First-principles data

crystal; case; functional; remark; result
bare Ru(10-10); "reaction MoO2Cl2 → MoO2Cl* + Cl* at a full inhibitor layer of aniline (bound by aniline → C6H6N* + ½ H2; 3.3 per nm²), 0.92 nm² cell, gas at 10 Pa"; transition-state theory on optB88-vdW//r2SCAN+rVV10; "not checked against measurements; an unconfirmed saddle; its electronic state is in doubt; r2SCAN+rVV10's magnetism here may be an artefact; the inhibitors move aside, over an unknown barrier; with estimated vibrations"; log10[k(400 °C)/s⁻¹] for the adsorbed precursor state reacting 4.7
OH-terminated amorphous SiO₂ (4.1 OH nm⁻²); "reaction [C8H17O3P]H* + MoCl5 → [C8H17O3P]MoCl4* + HCl at a full inhibitor layer of octylphosphonic acid (bound by OctPO3H2 + OH* → PC8H18O3* + H2O; 4.1 per nm²), less one molecule per cell,, cell footprint 1.45 nm²"; optB88-vdW//r2SCAN+rVV10; "not checked against measurements; from a constrained structure, not a true saddle; one patch of a glass that a learned potential made; the products lie above the transition state; the reference layer relaxed to a lower form; the slab has a lower form"; energy of the transition state with respect to the separated reactants 0.44 eV
OH-terminated amorphous HfO₂ (6.7 OH nm⁻²); "reaction O-H* + Hf(OiPr)4 → O-Hf(OiPr)3* + iPrOH (Hf(OiPr)4 = tetraisopropoxohafnium) at a full inhibitor layer of bis(dimethylamino)dimethylsilane (bound by SiMe2(NMe2)2 + H* → SiC4H12N* + C2H7N; 1.7 per nm²), less one molecule per cell,, cell footprint 1.19 nm²"; r2SCAN+rVV10; "not checked against measurements; crowded by its periodic images; one patch of a glass that a learned potential made"; activation energy Ea referenced to the adsorbed state 0.32 eV
(2×1) oxygen-covered Mo(110) surface (½ ML in threefold sites); "reaction MoO2Cl2 → MoO2Cl* + Cl* at a full inhibitor layer of butanethiol (bound by BuSH → C4H9S* + ½ H2; 5.0 per nm²), less one molecule per cell,, at a gas pressure of 10 Pa, in a 1.82 nm² simulation cell"; transition-state theory on optB88-vdW//r2SCAN+rVV10; "not checked against measurements; from a constrained structure, not a true saddle; the product can fall back, so it assumes a further step that takes 1 s; the reference layer relaxed to a lower form; the top may be a constrained point on the way into the layer; with estimated vibrations"; "log₁₀ of the net reaction rate per surface site (s⁻¹) at 250 °C, side reactions ignored -14.5; log₁₀ of the net reaction rate per surface site (s⁻¹) at 400 °C, side reactions ignored -14.6; log₁₀ of the net reaction rate per surface site (s⁻¹) at 550 °C, side reactions ignored -14.6"
W(110) (clean surface); "MoCl5 adsorbed on a full inhibitor layer of benzoic acid (bound by PhCOOH → C7H5O2* + ½ H2; 2.0 per nm²), less one molecule per cell,, cell footprint 1.48 nm²"; r2SCAN+rVV10; not checked against measurements; E_ads of the molecule (negative = bound) -6.87 eV
bare TiN(100); "reaction Ru(tmm)(CO)3 → Ru(tmm)(CO)2* + CO* (Ru(tmm)(CO)3 = tricarbonyl(trimethylenemethane)ruthenium) at a full inhibitor layer of pinacolborane (bound by HBpin → HBpin*; 2.2 per nm²), 1.78 nm² cell"; rev-vdW-DF2//r2SCAN+rVV10; not checked against measurements; reaction energy to the adsorbed products, relative to the separated reactants 0.68 eV
amorphous WO3 with 4.1 OH per nm² (a model of tungsten's native oxide), carrying the product of O-H* + Ru(EtCp)(dmpd) → O-Ru(EtCp)* + Hdmpd; reaction Ru(EtCp)* + H2 → RuH(EtCp)* + H* (with that H on an atom that held the fragment), cell footprint 1.46 nm²; HSE06-D3(BJ)//r2SCAN+rVV10; "not checked against measurements; its electronic state is in doubt; one patch of a glass that a learned potential made; the precursor's own reaction is doubtful; the reference surface relaxed to a lower form"; "energy of the transition state with respect to the separated reactants 0.99 eV; reaction energy to the adsorbed products, relative to the separated reactants 0.25 eV"
non-crystalline RuO₂ skin on Ru(0001) carrying 3.8 OH groups per nm² (native oxide of ruthenium, modelled); inhibitor layer of butylphosphonic acid (bound by BuPO3H2 + OH* → PC4H10O3* + H2O), cell footprint 1.57 nm²; rev-vdW-DF2//r2SCAN+rVV10; "r2SCAN+rVV10 missed its lab check on layers' densities and losses; its electronic state is in doubt; one patch of a glass that a learned potential made; sensitive to the site"; saturation coverage, until sites run out or further molecules gain over 1.5 eV less than the first 3.8 molecules per nm²
amorphous Si₃N₄ with 4.3×10¹⁴ cm⁻² NH₂ and 4.3×10¹⁴ cm⁻² NH; "reaction N-[C6H12BO2]* + HfCl4 → N-HfCl3* + [C6H12BO2]Cl at a full inhibitor layer of pinacolborane (bound by HBpin + H* → BC6H12O2* + H2; 1.7 per nm²), less one molecule per cell,, at a gas pressure of 10 Pa, in a 1.16 nm² simulation cell"; transition-state theory on ωB97M-V//r2SCAN+rVV10; "not checked against measurements; its edge-sharing tetrahedra may be unusually reactive; one patch of a glass that a learned potential made; the slab has a lower form; with estimated vibrations"; log10[k(250 °C)/s⁻¹] for the adsorbed precursor state reacting -9.0
bare Cu(111); "reaction C4H7O2* + H2O → nPrCOOH + OH* at a full inhibitor layer of butanoic acid (bound by nPrCOOH → C4H7O2* + ½ H2; 6.1 per nm²), 1.48 nm² cell, gas at 10 Pa"; transition-state theory on optB88-vdW//r2SCAN+rVV10; "r2SCAN+rVV10 missed its lab check on layers' densities and losses; may be too slow, as its settled product isn't used"; "Arrhenius desorption energy E_des of the gaseous product, T = 250 °C 0.94 eV; log10 of the rate coefficient for desorption of the gaseous product in s⁻¹ at 250 °C 8.6"
bare TiSi₂ (C54) (001); "H2 adsorbed on a full inhibitor layer of pyridine (bound by pyridine → C5H4N* + H*; 3.8 per nm²), cell footprint 1.57 nm²"; r2SCAN+rVV10; the slab has a lower form; "shortest H–Ti distance between the molecule and the surface (H in the molecule, Ti in the surface) 1.92 Å; maximum H-H bond elongation in the molecule upon adsorption 10 %; q_Bader of the adsorbed molecule -0.16 e"
Si0.5Ge0.5(100)-(2×1), with one H on each dimer atom; reaction Si-H* + SiH3Cl → Si-SiH3* + HCl, 1.22 nm² cell; optB88-vdW//r2SCAN+rVV10; "not checked against measurements; one random arrangement of the alloy"; "reaction energy to the adsorbed products, relative to the separated reactants 0.43 eV; net reaction energy with reactants and products at infinite separation 0.56 eV; reaction energy for desorption of the gaseous product 0.13 eV"